Computed values

Si, doped with 10^20 cm⁻³ B, grown at 1200 °C | VASP (PBEsol) | log10 p (cm^-3) 20.00 | decimal logarithm of the compensation charge density in cm⁻³ 13.26 | supersaturation (μ − μ$_{sat}$) -0.0857 eV
Si with 12% Ge, doped with 10^20 cm⁻³ Ga, grown at 600 °C | VASP (PBEsol with hybrid band edges) | log10 p (cm^-3) 20.00 | acceptor depth 0.0389 eV | supersaturation (μ − μ$_{sat}$) 0.432 eV
crystal of SnS grown at anion share 1 and a temperature of 500 °C, with thallium doping of 10^20.2 per cm³ | VASP (PBEsol) | log10 p (cm^-3) 20.21 | acceptor depth 0.00138 eV | decimal logarithm of the compensation charge density in cm⁻³ 14.37 | supersaturation (μ − μ$_{sat}$) -0.203 eV
4H-SiC, doped with 10^17.5 cm⁻³ Al, grown at 1800 °C with anion share 0.5 and 10^−1 bar of hydrogen, annealed at 1200 °C | HSE06 defect energies with PBEsol corrections in mass action (remark: hydrogen from H2 or its compound with the anion, whichever gives it the lower chemical potential) | log10 p (cm^-3) 16.71 | decimal logarithm of the compensation charge density in cm⁻³ 12.99 | solid solubility as log10(atoms/cm³) 19.71 | supersaturation (μ − μ$_{sat}$) -1.54 eV
4H-SiC, doped with 10^18.7 cm⁻³ Al, grown at 1600 °C with anion share 1 and 10^0 bar of hydrogen | VASP (PBEsol with hybrid band edges) (remark: hydrogen from H2 or its compound with the anion, whichever gives it the lower chemical potential) | log10 p (cm^-3) 16.39 | acceptor depth 0.354 eV | decimal logarithm of the compensation charge density in cm⁻³ 14.91 | supersaturation (μ − μ$_{sat}$) -0.497 eV
crystal of MoSe$_2$ grown at anion share 0.7 and a temperature of 1100 °C, with niobium doping of 10^18.5 per cm³ | VASP (PBEsol with hybrid band edges) | log10 p (cm^-3) 17.67 | supersaturation (μ − μ$_{sat}$) -1.19 eV
(Li, Ag)-codoped CuGaSe$_2$ (10^16 and 10^20.7 cm⁻³, respectively) annealed at 400 °C following growth at 600 °C with anion share 1, copper share 0.8 and a hydrogen partial pressure of 10^−2 bar | VASP (PBEsol) | log10 p (cm^-3) 20.93 | acceptor depth 0.0408 eV | decimal logarithm of the compensation charge density in cm⁻³ 19.26
crystal of WSe$_2$ grown at anion share 0.7 and a temperature of 1100 °C, with niobium doping of 10^20.3 per cm³ | Our DFT code (r2SCAN) | log10 p (cm^-3) 20.30 | acceptor depth 0.0823 eV | supersaturation (μ − μ$_{sat}$) -0.506 eV